Simulation summary

We ran r²SCAN+rVV10 on C13H14MnNO3 (C2, monoclinic) and found that its E(VB) − E(VB−1) is 0.00 eV.
When Cs2NaZrOF5 (I4mm, tetragonal) is calculated with r2SCAN meta-GGA, the E(VB) − E(VB−1) is 0.00 eV.
When C6H11AlCl2O (P-1, triclinic) is calculated with r²SCAN+rVV10, the E(VB) − E(VB−1) is 0.06 eV.
We ran r2SCAN meta-GGA on Cs5TlF6 (C2/m, monoclinic) and found that its E(VB) − E(VB−1) is 0.74 eV.
When KSrCuH4 (P21/m, monoclinic) is calculated with r2SCAN meta-GGA, the E(VB) − E(VB−1) is 0.01 eV.
When Fr2ICl (R-3m) is calculated with r²SCAN+rVV10, the E(VB) − E(VB−1) is 0.00 eV.
We ran r²SCAN+rVV10 on CsAsPo2 (R-3m, rhombohedral) and found that its E(VB) − E(VB−1) is 0.00 eV.
When LiHfPdIn (F-43m, cubic) is calculated with r2SCAN meta-GGA, the E(VB) − E(VB−1) is 0.38 eV.
We ran r²SCAN+rVV10 on CsRbSe3 (Cmc21, orthorhombic) and found that its E(VB) − E(VB−1) is 0.00 eV.
When Hg(HF)2(AsF6)2 (P-1) is calculated with r²SCAN+rVV10, the E(VB) − E(VB−1) is 0.05 eV.
When Ba2PaIrS6 (Fm-3m, cubic) is calculated with r2SCAN meta-GGA, the E(VB) − E(VB−1) is 0.00 eV.
We ran r²SCAN+rVV10 on C5H7N3OS (P-1, triclinic) and found that its E(VB) − E(VB−1) is 0.00 eV.
We ran r²SCAN+rVV10 on Ba2Cu2S3 (C2/m, monoclinic) and found that its E(VB) − E(VB−1) is 0.05 eV.
When Li3DyHo2Te6 (C2/m, monoclinic) is calculated with r²SCAN+rVV10, the E(VB) − E(VB−1) is 0.00 eV.
When ordered Cs0.5RbK0.5TeO3 (P321, trigonal) is calculated with r2SCAN meta-GGA, the E(VB) − E(VB−1) is 0.05 eV.
We ran r2SCAN meta-GGA on Ca6Si6O17(OH)2 xonotlite (P-1, triclinic) and found that its E(VB) − E(VB−1) is 0.14 eV.
When Fr2S3 (Cmc21, orthorhombic) is calculated with r²SCAN+rVV10, the E(VB) − E(VB−1) is 0.00 eV.
We ran r²SCAN+rVV10 on InAlSe2 (Cm) and found that its E(VB) − E(VB−1) is 1.39 eV.
We ran r2SCAN meta-GGA on K3TaF8 (P63mc, hexagonal) and found that its E(VB) − E(VB−1) is 0.42 eV.
When CsLaTe2 (P63/mmc) is calculated with r²SCAN+rVV10, the E(VB) − E(VB−1) is 0.00 eV.
When ordered Ba1.5Sr0.5CaMoO6 (P-4m2, tetragonal) is calculated with r2SCAN meta-GGA, the E(VB) − E(VB−1) is 0.00 eV.
When Ba7B4Se13 (C2/c, monoclinic) is calculated with r²SCAN+rVV10, the E(VB) − E(VB−1) is 0.00 eV.
When RbSr2SbO5 (Immm) is calculated with r2SCAN meta-GGA, the E(VB) − E(VB−1) is 0.11 eV.
We ran r²SCAN+rVV10 on C13H18BrNO2 (P-1, triclinic) and found that its E(VB) − E(VB−1) is 0.01 eV.